Calculated properties

- Zr3Ir2PdIn2Al (space group Amm2, orthorhombic): r²SCAN C44 69.5 GPa, C55 88.9 GPa, C66 86.7 GPa
- BaTa(BF4)F6 (space group P2/c, monoclinic): r2SCAN shifted to the HSE06 gap long-wavelength limit of the optical refractive index n_∞ 1.43, electronic dielectric constant 2.04, real part of the complex refractive index at 589 nm 1.44, Δn (long-wavelength limit) 0.010, birefringence value (Δn) at λ = 589 nm 0.010, constringence 83
- Ba2Pt4CuZn3 (space group P-4m2, tetragonal): r²SCAN Zn 3d PDOS per atom integrated over occupied states 10, Zn 3d-band center vs. E_F (occupied states) -7.12 eV
- Y6IrBr10 (space group P-1, triclinic): r2SCAN+rVV10 minimum Y–Ir interatomic distance 2.62 Å, minimum Y–Br interatomic distance 2.79 Å
- Zr6WTe2 (space group P-62m, hexagonal): r²SCAN total magnetic moment per atom 0.14 μB/atom
- CeAu2Ge2 (space group C2/m): r²SCAN Fermi-level density of states 0.36 per eV per atom
- BaCaAgF7 (space group P2_1/c, monoclinic): r²SCAN shear elastic modulus 20.0 GPa, tensile modulus 53.0 GPa, ν 0.32, mass density 4.64 g cm⁻³, hydrostatic bulk modulus 50.0 GPa, universal elastic anisotropy (A_U) 0.98
- Sr6YRh(BO3)6 (space group R-3, rhombohedral): r²SCAN hole eff. mass (ab plane) 18 m0, c-axis hole mass m_h,c 26 m0
- SrCaGe2N4 (space group I-4, tetragonal): r2SCAN + SOC spin splitting ΔE_VB 0.00 meV, spin splitting of the conduction band 0.00 meV
- K2TeCl6 (space group P21/c): r2SCAN+rVV10 electron DOS effective mass 1.1 m0, conduction band effective density of states N_c at room temperature 2.8e+19 cm^-3, ΔE to next CB 0.02 eV, effective mass of holes 3.0 m0, m_dh* 3.9 m0, 300 K effective density of valence-band states N_V 1.9e+20 cm^-3
- NaCaDyF6 (space group P3, trigonal): r²SCAN splitting of the top two valence bands 0.00 eV
- Sc2CoNi3Si4 (space group P-4m2, tetragonal): r²SCAN ρλ product along the least favorable axis 19.4 ×10⁻¹⁶ Ω m²
- Na3Fe2O6 (space group C2, monoclinic): r2SCAN+U total magnetic moment per atom 0.00 μB/atom
- MgSn3Br8 (space group C222, orthorhombic): r2SCAN+rVV10 formation enthalpy -0.99 eV atom⁻¹
- NaYZnCl6 (space group P-31c, trigonal): r2SCAN+rVV10 average QTAIM charge of Na 0.89 e, average QTAIM charge of Y 2.19 e, average QTAIM charge of Zn 1.24 e, average QTAIM charge of Cl -0.72 e
- Ag2Rh2TiS6 (space group C2/m, monoclinic): r²SCAN splitting of the top two valence bands 0.39 eV
- MgTiN2 (space group Pnma, orthorhombic): r2SCAN shifted to the HSE06 gap calculated absorption onset energy minus bandgap 0.43 eV, E_onset (direct absorption, α = 10/μm) 2.82 eV, α_direct at λ = 589 nm 1.1 per μm, ideal solar cell efficiency for a 0.5 μm thick absorber with direct absorption only 15.9 %
- Ca2Mg4Zn (space group R-3m): r²SCAN plasma energy 4.66 eV, r.m.s. Fermi speed 6.76 ×10⁵ m/s, electrical resistivity times electron MFP 16.7 ×10⁻¹⁶ Ω m², plasma frequency along the direction where it is lowest 4.35 eV, maximum plasma frequency 5.24 eV, product of bulk resistivity and mean free path (ρ_0λ) along the optimal axis 13.1 ×10⁻¹⁶ Ω m²
- α-TiNI (space group Pmmn, orthorhombic): r2SCAN+rVV10 main component V_zz of the EFG tensor at Ti 7.48 ×10²¹ V/m², EFG asymmetry (Ti) 0.56, unsigned quadrupole coupling constant (QCC) of Ti 44.7 MHz, highest-frequency Ti NQR line 9.25 MHz, main component V_zz of the EFG tensor at N -0.73 ×10²¹ V/m², EFG asymmetry (N) 0.63
- CaRuRhB2 (space group I-4m2, tetragonal): r²SCAN imaginary part of the dielectric constant due to interband transitions at 3 eV 8.3, imaginary part of the dielectric constant due to interband transitions at 5 eV 7.5
- Y2Ni3CuAl4 (space group P-4m2, tetragonal): r²SCAN Fermi-level DOS projected onto Y 4d orbitals (per eV per Y atom) 0.97, Fermi-level DOS projected onto Ni 3d orbitals (per eV per Ni atom) 0.61, Fermi-level DOS projected onto Cu 3d orbitals (per eV per Cu atom) 0.12, Fermi-level DOS projected onto Al 3p orbitals (per eV per Al atom) 0.56
- YRh2Si4 (space group Pnma, orthorhombic): r²SCAN Y 4d PDOS per atom integrated over occupied states 2.5, Y 4d-band center vs. E_F (occupied states) -3.56 eV, Rh 4d PDOS per atom integrated over occupied states 8.4, Rh 4d-band center vs. E_F (occupied states) -3.80 eV, Si 3p PDOS per atom integrated over occupied states 2.7, Si 3p-band center vs. E_F (occupied states) -4.20 eV
- ScPaGe2O8 (space group I-4m2, tetragonal): r²SCAN average QTAIM charge of Sc 2.20 e, average QTAIM charge of Pa 3.12 e, average QTAIM charge of Ge 2.47 e, average QTAIM charge of O -1.28 e
- MgCr4S8 (space group F-43m, cubic): r²SCAN on-site magnetic moment m_Cr 2.61 Bohr magnetons